Computed values

TaPt$_{5}$ (P$\bar{6}$2m, No. 189) (fixed TaAu$_{5}$ cell) was studied in DFT (PBEsol), where its D(E) averaged from about 0.2 eV below to about 0.2 eV above E$_{F}$ equals 0.866 states/eV per atom.
Within mBEEF, Hf$_{3}$Rh$_{2}$PdAl$_{3}$ (P$\bar{6}$2m, No. 189) (under biaxial strain of -3% in the (0001) plane) is found to have a D(E) averaged from about 0.2 eV below to about 0.2 eV above E$_{F}$ of 0.487 states/eV per atom.
SnWSSe3 (Pm) was studied in DFT (PBEsol), where its D(E) averaged from about 0.2 eV below to about 0.2 eV above E$_{F}$ equals 0.247 states/eV per atom.
Within SCAN, hcp copper (+4.5% equibiaxial strain in (0001), other strain components zero) is found to have a D(E) averaged from about 0.2 eV below to about 0.2 eV above E$_{F}$ of 0.321 states/eV per atom and an average Fermi velocity of 9.897 10⁵ m/s.
Within r2SCAN-L, Hf$_{4}$ZrRh (P4/mmm, No. 123) is found to have a D(E) averaged from about 0.2 eV below to about 0.2 eV above E$_{F}$ of 1.007 states/eV per atom.
RuSn$_{8}$ (P$\bar{6}$2m, No. 189) was studied in r2SCAN+rVV10, where its D(E) averaged from about 0.2 eV below to about 0.2 eV above E$_{F}$ equals 0.546 states/eV per atom.
Within r2SCAN+SOC, TaCo (Pm$\bar{3}$m, No. 221) (remark: not the ground state) is found to have a D(E) averaged from about 0.2 eV below to about 0.2 eV above E$_{F}$ of 0.301 states/eV per atom, a largest atomic spin magnetic moment of 1.669 μB and a largest magnitude of the atomic orbital moment μ$_{L}$ of 0.096 μB.
Within DFT (PBEsol), Mo$_{3}$Re$_{5}$ (P4/mmm, No. 123) is found to have a D(E) averaged from about 0.2 eV below to about 0.2 eV above E$_{F}$ of 0.868 states/eV per atom.
Within LDA (VWN), YHfPt$_{2}$ (P4/mmm, No. 123) is found to have a D(E) averaged from about 0.2 eV below to about 0.2 eV above E$_{F}$ of 0.762 states/eV per atom and an average Fermi velocity of 4.493 10⁵ m/s.
Within DFT (PBEsol), Pd$_{2}$Rh$_{2}$Cu (Cmcm, No. 63) (fixed Ni$_{2}$Pd$_{2}$Cu cell) is found to have a D(E) averaged from about 0.2 eV below to about 0.2 eV above E$_{F}$ of 1.364 states/eV per atom.
Within HSE06 hybrid DFT, La$_{3}$Cu$_{2}$Ga$_{2}$ (C2/m, No. 12) is found to have a D(E) averaged from about 0.2 eV below to about 0.2 eV above E$_{F}$ of 0.603 states/eV per atom.
SnTaNbTe$_{6}$ (Cm, No. 8) was studied in r2SCAN+rVV10 (remark: doubtful), where its D(E) averaged from about 0.2 eV below to about 0.2 eV above E$_{F}$ equals 0.394 states/eV per atom.
Within DFT-LDA, rocksalt cadmium(II) telluride (Fm$\bar{3}$m, No. 225) (uniaxial ε_[001] = +1.6%, ε$_{⊥}$ = 0) is found to have a D(E) averaged from about 0.2 eV below to about 0.2 eV above E$_{F}$ of 0.515 states/eV per atom and an average Fermi velocity of 5.603 10⁵ m/s.
Mg$_{2}$AlSi$_{2}$ (Immm, No. 71) (+0.8% axial strain in the [010] direction) was studied in N12-SX, where its D(E) averaged from about 0.2 eV below to about 0.2 eV above E$_{F}$ equals 0.275 states/eV per atom.
MnPt$_{7}$ (Cmmm, No. 65) was studied in DFT (PBEsol), where its D(E) averaged from about 0.2 eV below to about 0.2 eV above E$_{F}$ equals 1.218 states/eV per atom, its spin polarization P close to the Fermi level equals 21.74 % and its largest atomic spin magnetic moment equals 3.619 μB.
Bi3Se4 (R-3m) (-3% biaxial strain in the (0001) plane) was studied in r2SCAN+D3(BJ), where its D(E) averaged from about 0.2 eV below to about 0.2 eV above E$_{F}$ equals 0.436 states/eV per atom and its mean in-plane normal stress in the tension-positive convention equals -1.855 GPa.
FePt$_{3}$ (I4/mmm, No. 139) (+1.5% equibiaxial strain in (001), other strain components zero) was studied in HSE12s, where its D(E) averaged from about 0.2 eV below to about 0.2 eV above E$_{F}$ equals 0.538 states/eV per atom, its spin polarization P close to the Fermi level equals -49.51 % and its largest atomic spin magnetic moment equals 3.929 μB. Experimentally, unstrained FePt3 (Pm-3m) has an ordered moment of 3.3 μB (for Fe).
Within r2SCAN+rVV10, VIr$_{7}$ (P$\bar{6}$m2, No. 187) is found to have a D(E) averaged from about 0.2 eV below to about 0.2 eV above E$_{F}$ of 0.820 states/eV per atom.
Ta3W2Mo3 (Pmmm) (+1% biaxial strain in the (001) plane) was studied in r2SCAN meta-GGA, where its D(E) averaged from about 0.2 eV below to about 0.2 eV above E$_{F}$ equals 0.498 states/eV per atom, its strain energy equals 4.825 meV/atom and its mean in-plane normal stress in the tension-positive convention equals 4.738 GPa.
Within DFT (PBEsol), Mg$_{2}$NiAl (P6$_{3}$/mmc, No. 194) (uniaxial ε_[1$\bar{1}$00] = +1.5%, ε$_{⊥}$ = 0) is found to have a D(E) averaged from about 0.2 eV below to about 0.2 eV above E$_{F}$ of 0.364 states/eV per atom, a strain energy of 1.539 meV/atom and a σ$_{uniaxial}$ (tensile > 0) of 1.977 GPa.
Within HSE06 hybrid DFT, Sc$_{2}$N$_{3}$ (P$\bar{3}$m1, No. 164) is found to have a D(E) averaged from about 0.2 eV below to about 0.2 eV above E$_{F}$ of 0.417 states/eV per atom.
Co2PdFe4 (I4mm) (+0.8% biaxial strain in the (110) plane) was studied in HSE06 hybrid DFT, where its D(E) averaged from about 0.2 eV below to about 0.2 eV above E$_{F}$ equals 0.312 states/eV per atom, its spin polarization P close to the Fermi level equals -33.64 % and its largest atomic spin magnetic moment equals 3.354 μB.
Cu$_{4}$PdSn (C2, No. 5) was studied in DFT (PBEsol), where its D(E) averaged from about 0.2 eV below to about 0.2 eV above E$_{F}$ equals 0.331 states/eV per atom.
Within r2SCAN meta-GGA, Au3Mg (I4/mmm) is found to have a D(E) averaged from about 0.2 eV below to about 0.2 eV above E$_{F}$ of 0.279 states/eV per atom, an average Fermi velocity of 12.33 10⁵ m/s, a shear modulus (VRH average) of 30.72 GPa, a VRH-averaged elastic modulus E of 85.24 GPa, a C$_{11}$ of 152.4 GPa and a C$_{12}$ of 104.8 GPa.